{"compound": "rutile TiO2", "space_group": "P42/mnm", "system": "P substituting for O, 1 in 16", "method": "MACE-MPA-0 (machine-learned potential)", "substitution energy [eV]": 7.0}
{"compound": "LiCl", "space_group": "Immm, no. 71", "system": "Se-on-Cl substitution, under +1.5% of biaxial strain in the (110) plane, 1 in 27", "method": "PBE", "remark": "doubtful: it includes the strain energy of another functional's geometry", "substitution energy [eV]": 3.5}
{"compound": "Ca3AsCl3", "space_group": "Pm-3m, no. 221", "system": "S-on-Cl substitution, 1 in 12", "method": "LDA", "substitution energy [eV]": 2.2}
{"compound": "ordered Ge0.125Sn0.875", "space_group": "P-43m, no. 215", "system": "In-on-Ge substitution, 1 in 4", "method": "PBEsol", "remark": "doubtful: it includes the strain energy of another functional's geometry", "substitution energy [eV]": -0.1}
{"compound": "MgAu2PbSn2", "space_group": "R3m, no. 160", "system": "Bi-on-Pb substitution, 1 in 4", "method": "PET-OMat-S (machine-learned potential)", "substitution energy [eV]": 0.1}
{"compound": "Ge6Si", "space_group": "C2/m", "system": "As substituting for Ge (site 4 of 6), 1 in 36", "method": "r2SCAN", "substitution energy [eV]": 0.7}
{"compound": "In3As2Sb", "space_group": "P1, no. 1", "system": "Ga-on-In substitution (site 4 of 6), 1 in 12", "method": "PET-OMAD-S (machine-learned potential)", "substitution energy [eV]": -0.1}
{"compound": "Ta3CN2", "space_group": "P-6m2, no. 187", "system": "vanadium-on-Ta substitution (next to 6 N), 1 in 12", "method": "PBE", "substitution energy [eV]": 0.3}
{"compound": "W3MoSi8", "space_group": "Cmmm", "system": "As substituting for Si (next to 1 Mo, 5 Si and 4 W), 1 in 24", "method": "r2SCAN", "substitution energy [eV]": 1.3}
{"compound": "AlBN2", "space_group": "P3m1", "system": "Sc substituting for Al (site 1 of 2), under -2% of biaxial strain in the (0001) plane (on the ordered crystal's own axes), 1 in 8", "method": "PBEsol", "substitution energy [eV]": 1.7}
{"compound": "Mo6IrAu", "space_group": "Pm-3, no. 200", "system": "Pt-on-Au substitution, 1 in 4", "method": "PBE", "substitution energy [eV]": -1.1}
{"compound": "trirutile MgSb2O6", "system": "Cl-on-O substitution (site 1 of 2), 1 in 24", "method": "PBEsol", "substitution energy [eV]": 3.7}
{"compound": "NaAgSc2Te4", "space_group": "P4/mmm, no. 123", "system": "I-on-Te substitution (next to 2 Ag and 4 Sc), 1 in 16", "method": "PBE", "substitution energy [eV]": 0.3}
{"compound": "Hf4C3N", "space_group": "Pm-3m, no. 221", "system": "B-on-C substitution, 1 in 12", "method": "MACE-MPA-0 (machine-learned potential)", "substitution energy [eV]": 1.5}
{"compound": "rhombohedral Sb", "space_group": "R-3m", "system": "Ge substituting for Sb, 1 in 32", "method": "SevenNet-l3i5 (machine-learned potential)", "substitution energy [eV]": 0.3}
{"compound": "PbCdSeTe", "space_group": "R3m, no. 160", "system": "Sb-on-Te substitution, under +3% of biaxial strain in the (0001) plane (on the ordered crystal's own axes), 1 in 7", "method": "PBE", "remark": "doubtful: it includes the strain energy of another functional's geometry", "substitution energy [eV]": 1.2}